Task: estimate the DFT-r2SCAN result for a (110) slab of orthorhombic Cu3S2Se2Ta (space group Cmm2).
Answer: surface energy per unit area 0.5 J m-2